Calculations on GeC (P3m1) (-4.5% biaxial strain in the (0001) plane) with SevenNet-l3i5+D3(BJ) (machine-learned potential) yield a volume of 11.1 Å³ per atom.